Simulation summary

R-3m RbDyO2(10-14) on Cmcm Ta3N5(001); r²SCAN+rVV10; work of separation: 1.56 J m⁻²; shortest interfacial contact distance: 1.96 Å; interface dipole potential step ΔV: -2.55 eV
trigonal SiO₂(01-11) grown on La₂SiO₅(100), coincidence cell 3; r²SCAN+rVV10 with HSE06 band edges; barrier height for holes going from the film to the substrate: -2.06 eV; barrier height for electrons going from the substrate to the film: -0.439 eV
MgAu(111)/Ag₂ZnSnS₄(001); r²SCAN+rVV10 with HSE06 band edges (remark: this method failed a lab check: a barrier's change between two metals on one substrate); Schottky barrier height for electrons: 0.0390 eV; Schottky barrier height for holes: 1.29 eV
a-HfO₂–Pt₃Ni interface; DFT-r2SCAN (remark: a learned potential made the glass); Φm of the separated electrode: 5.16 eV; unrelaxed Wad: 1.85 J m⁻²
ε-GaSe(0001) grown on SnO(001); r²SCAN+rVV10 with HSE06 band edges; barrier height for holes going from the film to the substrate: -1.07 eV; barrier height for electrons going from the substrate to the film: 0.472 eV
Cmce Ga(111) on P63/mmc Ta4AlC3(0001); r²SCAN+rVV10; work of separation: 3.34 J m⁻²; shortest interfacial contact distance: 2.70 Å; ΔΦ (film relative to the substrate): -0.459 eV
Fe₅CoGa₂ (Pbam); DFT-r2SCAN; shear modulus: 71 GPa; modulus of elasticity in tension: 186 GPa
Cu(111)/SrHfO₃(001) interface; r²SCAN+rVV10 with HSE06 band edges; Schottky barrier height for electrons: 2.25 eV
a-ZrO₂–Zn₃Ta interface; r²SCAN with HSE06 band edges (remark: a learned potential made the glass; doubtful); Schottky barrier height for holes: 3.99 eV
R-3m Sb(0001) on Fd-3m La2Zr2O7(110); r²SCAN+rVV10 with HSE06 band edges (remark: this method failed a lab check: a barrier's change between two metals on one substrate); Schottky barrier height for electrons: 3.10 eV; Schottky barrier height for holes: 2.44 eV
Fm-3m Au(111) on Fm-3m Cs2ZrCl6(111); r²SCAN+rVV10; shortest interfacial contact distance: 3.24 Å; interface dipole potential step ΔV: 0.844 eV
BiOF(001) on a cubic ZnS(100) substrate; r²SCAN+rVV10; work of separation: 0.675 J m⁻²; shortest interfacial contact distance: 2.24 Å; interface dipole potential step ΔV: -1.03 eV
InAlAs₂(110) covered by YSb; r²SCAN with HSE06 band edges (remark: this method failed a lab check: a barrier's change between two contacts on one III–V crystal; this method failed a lab check: a barrier's change between two nitrides or other such compounds on Si or Ge); Schottky barrier height for electrons: -0.0411 eV; Schottky barrier height for holes: 1.40 eV
Sb(0001)/Rb₂P₃(111); r²SCAN+rVV10 with HSE06 band edges (remark: this method failed a lab check: a barrier's change between two metals on one substrate); Schottky barrier height for electrons: 1.24 eV; Schottky barrier height for holes: 0.114 eV
Pm-3m ScRh3(100) on R-3m Ba3Nb2O8(01-12); r²SCAN+rVV10 with HSE06 band edges (remark: this method failed a lab check: a barrier's change between two metals on one substrate); Schottky barrier height for electrons: 2.12 eV; Schottky barrier height for holes: 4.07 eV
Tm₂FeAl₃ (P6₃/mmc); DFT-r2SCAN; B0: 88 GPa